DFT results

PBE0-D3(BJ)//ωB97X-D3(BJ) run on the gas-phase ion-pair formation e⁻ + Sn(OH)(dmap) → Sn(dmap)⁺ + OH⁻ + e⁻, dmap: 1-dimethylamino-2-propoxo (remark: not checked against measurements) finished: thermochemical threshold energy at 0 K = 7.79 eV
r²SCAN-D4//ωB97X-D3(BJ) run on reaction TiHCl₃(g) + e⁻ → TiHCl₂⁺(g) + Cl(g) + 2e⁻ (remark: not checked against measurements; a ground state's spin is unsure) finished: thermochemical threshold energy at 0 K = 12.89 eV
B2GP-PLYP-D3(BJ)//ωB97X-D3(BJ) run on dissociation of an isolated ZrS₂ molecule into ZrS and S⁻ upon capture of a free electron (remark: not checked against measurements; a ground state's spin is unsure) finished: thermochemical threshold energy at 0 K = 3.18 eV
ωB97M-V//ωB97X-D3(BJ) run on gas-phase dissociative ionization e⁻ + YCl2(SMe) → YCl(SMe) + Cl⁺ + 2 e⁻ (remark: not checked against measurements) finished: thermochemical threshold energy at 0 K = 18.42 eV